Relaxed structures from a DFT study of these cases:
- a regular Si-Si bond with added O near the interface of SiO2 on Si0.75Ge0.25(001) strained to Si
- a regular Si-Si bond near the interface of SiO2 on Si0.75Ge0.25(001) strained to Si

They can include metastable forms and reference structures, such as a clean host or a free molecule. Learned potentials proposed many of the starting structures, and made any amorphous part.

A periodic cell (Ge20H6O70Si113), relaxed in r2SCAN:
209
Lattice="10.8886 0 0 0 10.8886 0 0.5327 0.1803 30.2467" pbc="T T T"
O 2.821 8.209 0.136
O 8.332 2.72 0.241
Si 4.421 4.115 0.632
Si 1.661 7.118 0.583
Si 3.944 9.331 0.607
Si 1.287 1.302 0.701
Si 7.46 7.388 0.743
Si 9.153 9.11 0.733
Si 7.26 1.574 0.76
Si 9.44 3.793 0.831
Si 2.818 5.421 1.82
Si 2.834 0.052 1.948
Si 5.586 8.214 1.921
Si 8.32 5.536 1.957
Si 0.104 8.214 1.956
Si 5.694 2.775 2.051
Si 8.303 10.856 2.082
Si 0.051 2.624 2.167
Si 4.207 6.783 3.233
Si 4.219 1.411 3.306
Si 1.507 4.085 3.297
Si 1.478 9.567 3.323
Si 7.005 4.161 3.388
Si 9.705 6.815 3.357
Si 6.857 9.56 3.386
Si 9.62 1.286 3.504
Si 2.874 8.179 4.628
Si 2.879 2.77 4.683
Ge 0.143 5.419 4.738
Ge 5.532 5.456 4.723
Si 8.302 8.196 4.686
Ge 5.51 0.028 4.764
Si 8.315 2.761 4.763
Ge 0.13 10.828 4.821
Ge 1.526 1.405 6.12
Si 4.189 4.085 6.131
Ge 1.536 6.843 6.103
Ge 6.949 6.848 6.115
Si 4.158 9.505 6.112
Ge 6.928 1.414 6.152
Si 9.667 4.065 6.155
Si 9.614 9.482 6.166
Si 11.02 2.728 7.525
Si 5.544 2.762 7.522
Si 8.304 5.436 7.489
Si 2.865 5.452 7.511
Si 5.549 8.199 7.494
Si 11.004 8.156 7.507
Si 2.846 10.88 7.498
Si 8.29 10.887 7.516
Si 4.181 1.383 8.843
Si 9.637 1.373 8.874
Si 1.508 4.073 8.863
Si 6.946 4.093 8.862
Si 4.209 6.835 8.868
Si 9.649 6.791 8.856
Si 1.482 9.52 8.853
Si 6.918 9.533 8.867
Si 2.872 2.742 10.238
Si 8.303 2.755 10.24
Ge 10.996 5.4 10.245
Si 2.866 8.209 10.23
Si 8.285 8.15 10.2
Ge 5.527 10.912 10.233
Ge 5.564 5.441 10.253
Ge 10.981 10.853 10.251
Ge 1.505 1.373 11.627
Ge 6.901 1.427 11.644
Ge 1.532 6.794 11.61
Si 9.595 9.462 11.611
Si 4.215 4.068 11.656
Si 9.634 4.064 11.676
Ge 6.958 6.818 11.681
Si 4.182 9.563 11.651
Si 10.96 8.086 12.949
Si 8.22 10.835 12.93
Si 11.014 2.713 13.01
Si 2.917 5.447 13.023
Si 5.562 8.233 12.998
Si 5.555 2.79 13.105
Si 8.295 5.404 13.088
Si 2.85 10.915 13.056
Si 9.569 1.301 14.23
Si 1.445 9.434 14.246
Si 1.528 4.08 14.33
Si 9.65 6.778 14.428
Si 4.263 6.879 14.37
Si 6.898 9.554 14.406
Si 4.181 1.429 14.454
Si 6.94 4.113 14.535
Si 10.746 10.592 15.448
Si 8.291 2.554 15.738
Si 2.758 8.136 15.675
Si 8.46 8.353 15.731
Si 3.02 2.991 15.8
Ge 11.024 5.35 15.777
Ge 5.492 10.896 15.837
Ge 5.799 5.802 15.883
O 9.675 9.501 16.215
O 0.657 0.459 16.642
Si 10.036 3.514 16.939
O 2.269 2.361 17.137
Si 4.121 4.665 17.066
Si 1.672 6.593 17.077
Si 3.953 9.543 17.078
Si 7.111 1.091 17.197
Si 0.753 1.875 17.444
Ge 7.133 7.276 17.498
O 2.886 5.619 17.619
H 3.045 10.459 17.822
O 7.937 10.706 17.813
H 9.615 3.894 18.299
O 0.883 7.309 18.32
Si 9.47 10.203 18.261
O 6.572 2.022 18.422
O 4.835 4.015 18.375
Si 5.393 8.549 18.606
O 9.362 8.581 18.696
O 0.614 1.634 19.021
Si 6.139 3.416 19.111
O 7.398 4.444 19.122
O 9.64 6.104 19.326
Si 10.465 7.509 19.261
Si 8.005 5.935 19.392
O 5.836 9.878 19.473
O 4.817 7.484 19.735
Si 10.923 1.256 20.467
O 5.693 3.129 20.621
O 9.297 1.142 20.706
O 11.021 8.053 20.686
O 0.678 10.719 20.934
O 7.711 6.302 20.959
Si 5.589 10.383 20.993
O 4.612 0.766 21.109
O 3.141 2.881 21.35
Si 4.559 7.613 21.341
O 0.499 2.499 21.367
Si 4.633 2.327 21.535
Si 10.917 9.391 21.601
O 7.015 10.836 21.587
O 3.033 7.171 21.655
Si 8.573 0.218 21.841
O 1.531 4.902 21.776
O 4.886 9.145 21.779
O 9.338 9.677 21.863
Si 1.723 3.29 22.03
O 5.509 6.641 22.203
Si 7.009 6.092 22.406
Si 2.34 6.04 22.587
O 7.002 4.532 22.86
O 5.192 2.539 23.043
O 0.785 9.15 23
O 8.738 0.946 23.265
O 3.507 5.237 23.375
O 1.636 2.846 23.573
O 7.702 6.959 23.589
O 1.415 6.72 23.715
Si 6.221 3.502 23.847
H 2.137 3.32 24.244
Si 0.676 8.07 24.193
O 10.031 7.713 24.466
Si 8.122 1.211 24.725
O 7.231 2.561 24.683
O 5.392 4.39 24.92
Si 3.972 5.147 24.909
Si 8.588 7.209 24.92
O 7.223 10.809 25.162
O 1.33 8.659 25.529
O 2.81 4.255 25.615
O 4.093 6.615 25.551
O 9.371 1.455 25.723
O 8.716 5.804 25.732
O 7.975 8.362 25.893
O 5.46 8.863 25.975
H 2.841 10.616 26.074
Si 6.918 9.564 26.16
O 0.779 2.738 26.433
Si 4.561 7.693 26.663
Si 2.151 9.465 26.663
Si 10.172 2.256 26.869
Si 2.066 3.595 26.89
O 9.342 3.612 27.213
Si 8.973 5.194 27.21
O 3.252 8.421 27.28
O 3.139 2.618 27.596
O 5.303 4.172 27.659
O 6.974 10.189 27.662
O 5.405 6.857 27.779
O 1.118 9.995 27.793
O 1.676 4.809 27.87
O 10.203 6.033 27.886
O 5.41 1.461 27.951
O 10.346 1.206 28.098
O 7.616 5.388 28.061
Si 4.599 2.827 28.25
Si 6.033 5.467 28.335
Si 6.179 0.244 28.71
Si 0.583 5.563 28.785
Si 11.026 10.792 28.799
O 9.924 9.76 29.401
O 1.355 6.786 29.504
O 5.111 10.211 29.511
H 7.716 7.337 29.554
O 7.231 0.946 29.706
O 4.457 3.11 29.841
O 10.904 4.495 29.847
O 5.78 5.378 29.941
H 2.348 2.43 29.963
O 0.949 0.373 30.112
